Simulation summary

r2SCAN predicts that AgBiGe (P3m1) (remark: doubtful: the cell's symmetry or starting geometry may have kept it from a lower structure) has a formation enthalpy of 0.33 eV/atom.
LDA gives CdMg2S4Sn (R3m) a directionally averaged hole effective mass (harmonic mean) of 0.617 m_0.
PBEsol gives Nb2Ti6VZn3 (Cmmm) (-1.2% equibiaxial strain in (001)) a density of states N(E) averaged over approximately E_F ± 0.4 eV of 1.248 states/eV per atom, a strain energy E_s of 2.004 meV per atom and an average of the two in-plane principal stresses (tension taken as positive) of -1.943 GPa.
r2SCAN gives Ni3Sn (I4/mmm) (-3% equibiaxial strain in (110)) a density of states N(E) averaged over approximately E_F ± 0.2 eV of 0.626 states/eV per atom, an average Fermi velocity of 4.245 10⁵ m/s, a strain energy E_s of 19.00 meV per atom and an average of the two in-plane principal stresses (tension taken as positive) of -7.458 GPa.